- bare TiN(100), one impact of a neutral 50 eV Ar atom, incident at 55° from the normal, on a line that passes 1.00 Å from N at the top and 0.68 Å from Ti 0.2 Å below the top, slab at 0 K: r²SCAN molecular dynamics (remark: not checked against measurements; one trajectory, not a mean) kinetic energy of the reflected Ar 25.20 eV, share of its energy that the reflected Ar keeps 50.4 %, exit angle of the reflected Ar (from the normal) 54 degrees, scattering angle of the reflected Ar (from its incident direction) 72 degrees
- chlorinated monoclinic HfO2(-111), with 2.3 terminal Cl and 6.9 bridging Cl per nm², one impact of a neutral 15 eV Ar atom, incident along the normal, aimed at a point 0.1 Å from the highest Hf atom, on a line that passes 0.10 Å from Hf at the top and 1.27 Å from O 1.5 Å below the top, slab at 0 K: RPBE molecular dynamics (remark: not checked against measurements; one trajectory, not a mean) kinetic energy of the reflected Ar 5.30 eV, share of its energy that the reflected Ar keeps 35.3 %
- rearranged configuration of F- and NH-bearing amorphous Si<sub>3</sub>N<sub>4</sub>, one impact of a neutral 35 eV Ar atom, incident along the normal, aimed at a point 0.1 Å from the highest Si atom, on a line that passes 0.69 Å from F 0.6 Å above the top and 0.10 Å from Si 0.8 Å below the top, slab at 0 K: r²SCAN molecular dynamics (remark: not checked against measurements; the total energy wasn't well conserved; one trajectory, not a mean; a learned potential made the glass) kinetic energy of the reflected Ar 3.49 eV, share of its energy that the reflected Ar keeps 10.0 %
- GaN(0001) partially Cl-terminated, 3 Cl to every 4 top-layer Ga, one impact of a neutral 15 eV Ar atom, incident along the normal, aimed at a point 0.1 Å from the highest atom, which is Cl, on a line that passes 0.13 Å from Cl 2.1 Å above the top and 0.40 Å from Ga at the top, slab at 0 K: PBEsol molecular dynamics (remark: not checked against measurements; one trajectory, not a mean) kinetic energy of the reflected Ar 1.77 eV, share of its energy that the reflected Ar keeps 11.8 %